Task: estimate the scalar-relativistic r²SCAN result for a neutral Ti atom interacting with a neutral Te atom in vacuum (lowest-energy electronic state found).
Answer: E(next) − E(lowest) for the electron configurations found at R = 0.3 Å 0.12 eV, E(next) − E(lowest) for the electron configurations found at R = 0.35 Å 0.60 eV, E(next) − E(lowest) for the electron configurations found at R = 0.4 Å 0.31 eV, E(next) − E(lowest) for the electron configurations found at R = 1 Å 0.68 eV, E(next) − E(lowest) for the electron configurations found at R = 1.1 Å 0.04 eV and E(next) − E(lowest) for the electron configurations found at R = 1.2 Å 0.67 eV

Task: estimate the DFT-LDA result for a 5-layer stack of MoS2 in AbA CaC BcB CbC BcB stacking (site order: bottom to top, uppercase = anion) (remark: not checked against measurements).
Answer: calculated band-gap energy 0.8 eV

Q: What does CCSD(T)//ωB97X-D3(BJ) give for dissociative electron attachment to gas-phase TaHCl₂ yielding H⁻ and TaCl₂ (remark: not checked against measurements; a ground state's spin is unsure)?
A: The thermodynamic threshold (T = 0 K) is 2.33 eV.

Task: estimate the RPBE//rev-vdW-DF2 result for the reaction CN* → C* + N* on Si-terminated IrSi(011) (axes b < a < c) (remark: the barrier may be too low, as DFT didn't follow the whole path).
Answer: activation barrier relative to the adsorbed reactant 3.07 eV

Task: estimate the RPBE on r²SCAN geometries result for Ni dissolved in TiN (space group Fm3̄m, cubic) (chemical potentials bounded by the elemental phases or spontaneous vacancy formation, competing compounds not considered) (remark: not checked against measurements).
Answer: equilibrium activation energy for diffusion by the interstitial mechanism, relative to its most stable site (Ti-rich limit) 4.39 eV and equilibrium activation energy for diffusion by the interstitial mechanism, relative to its most stable site (N-rich limit) 5.33 eV

Task: estimate the r2SCAN meta-GGA result for an O atom (bonded to 1 In, 1 Ga and 1 Zn at 1.87 to 2.03 Å) in In-Ga-Zn oxide (amorphous, 1:2:1 metal atomic ratio) (undefected host, quenched structure no. 3) (remark: such values missed their lab check; a learned potential made the glass).
Answer: ¹⁷O quadrupolar coupling constant C_Q 4.64 MHz and EFG asymmetry parameter η 0.77

Q: What does LAK on r²SCAN geometries give for an O atom (bonded to 1 Ga and 2 Zn; 3.19 Å from the defect) at an O vacancy holding one H (charge +1; as H on metal; the missing O was bonded to 1 Ga and 2 Zn; nearest metals Zn at 2.1 Å, Ga at 2.2 Å, Zn at 2.5 Å, Zn at 3.3 Å and Ga at 3.8 Å) in low-density non-crystalline InGaZnO₄ (mass density 5.53 g/cm³) (remark: such values missed their lab check; a learned potential made the glass; includes a lasting rearrangement of the glass)?
A: The ¹⁷O quadrupolar coupling constant C_Q is 4.95 MHz.

Task: estimate the r2SCAN meta-GGA result for a Zn atom (bonded to 4 O at 1.97 to 2.06 Å) in In-Ga-Zn oxide (amorphous, 10:1:1 metal atomic ratio) (undefected host, quenched structure no. 2) (remark: such values missed their lab check; a learned potential made the glass).
Answer: ⁶⁷Zn C_Q -5.7 MHz and EFG asymmetry parameter η 0.54